{"compound": "Sc-doped layered hexagonal GaN (16.7% of cation sites, layers held flat)", "system": "εxx = εyy = 0% referred to the wurtzite phase's (0001) plane, one SQS realization, Ga40Sc8N48", "method": "r2SCAN+rVV10", "volume/cation [Å³]": 22.43, "c/a": 1.530, "mean in-plane stress (tensile positive) [GPa]": -19.9}
{"compound": "amorphous mixed oxide of indium, gallium and zinc in the atomic proportions 1:3:2", "system": "O atom (bonded to 1 Ga and 2 Zn; 2.63 Å from the defect) at an O vacancy holding one H (charge -1; as H on metal; the missing O was bonded to 3 Ga; nearest metals Ga at 1.6 Å, Ga at 1.8 Å, Ga at 2.1 Å, Ga at 3.4 Å and Ga at 3.6 Å)", "method": "DFT (r2SCAN)", "remark": "not checked against measurements; a learned potential made the glass; metals trap two of the electrons, and in HSE06 such forms are almost never as stable as charge +1; without the cell's charged background, about 0.2 eV higher per unit of positive charge; with the core hole its sign may differ", "initial-state chemical shift of the O 1s binding energy from its mean in the defect-free film [eV]": -0.84, "initial-state O 1s core-level binding energy shift relative to the same atom in the defect-free structure [eV]": -0.12}
{"compound": "porous organosilicate glass (SiCOH) with a CH3:Si ratio of 2:3 (Si27C18O45H54 model)", "system": "one NH3 molecule", "method": "rev-vdW-DF2 on r2SCAN+rVV10 geometries", "remark": "not checked against measurements; the glass is a bond-switching model", "median lowest-site insertion energy E_ins (5 cells, free-gas reference, negative = bound) [eV]": -0.36}
{"compound": "the aqueous oxidation of the Si-H bond of SiH2(SiH3)-H (a cluster model of silicon) by HO2⁻", "system": "3 further explicit waters, etchant at 1 mol/L, multistep oxidation", "method": "ωB97M-V/C-PCM//B3LYP-D4", "remark": "this method missed its lab check", "free energy of activation ΔG_act (25 °C, max. rise from reactants or any prior minimum) [kJ mol⁻¹]": 77.7, "log10 of the reaction rate per bond in 1/s from the Eyring equation at 25 °C with 1 M etchant": -0.8}